We ran LAK on r2SCAN geometries on an O atom (bonded to 3 In and 1 Zn; 2.80 Å from the defect) at an O vacancy holding two H (charge 0; as two H on metals; the missing O was bonded to 2 Ga and 1 Zn; nearest metals Ga at 1.7 Å, Ga at 1.9 Å, Zn at 2.0 Å, Zn at 3.8 Å and In at 3.9 Å) in non-crystalline InGaZnO4 (remark: such values missed their lab check; a learned potential made the glass) and found that its ¹⁷O quadrupolar coupling constant C_Q is -1.59 MHz.
We ran DFT (r2SCAN) on an O atom (bonded to 4 Zn; 3.51 Å from the defect) at interstitial H (charge -1; as a hydroxyl; nearest metals Zn at 2.4 Å, Zn at 2.4 Å, Zn at 2.4 Å, Ga at 2.9 Å and Zn at 2.9 Å) in gallium zinc oxide (amorphous, 1 Ga per 5 Zn) (remark: such values missed their lab check; a learned potential made the glass; metals trap two of the electrons, and in HSE06 such forms are almost never as stable as charge +1) and found that its ¹⁷O quadrupolar coupling constant C_Q is -0.84 MHz and its quadrupolar asymmetry parameter η_Q is 0.13.
When an O atom (bonded to 1 In, 1 Ga and 1 Zn; 3.34 Å from the defect) at an O vacancy holding one H (charge -1; as H on metal; the missing O was bonded to 1 In and 2 Zn; nearest metals Zn at 1.9 Å, Zn at 1.9 Å, In at 2.5 Å, Zn at 3.0 Å and Ga at 3.1 Å) in amorphous 1:1:4 indium-gallium-zinc oxide is calculated with LAK on r2SCAN geometries (remark: such values missed their lab check; a learned potential made the glass; metals trap two of the electrons, and in HSE06 such forms are almost never as stable as charge +1; includes a lasting rearrangement of the glass), the ¹⁷O quadrupolar coupling constant C_Q is 4.19 MHz.
We ran DFT (r2SCAN) on an O atom (bonded to 3 Ga at 1.84 to 1.88 Å) in amorphous 1:2:1 indium-gallium-zinc oxide (defect-free, quenched sample 4) (remark: such values missed their lab check; a learned potential made the glass) and found that its ¹⁷O quadrupolar coupling constant C_Q is 5.76 MHz and its quadrupolar asymmetry parameter η_Q is 0.37.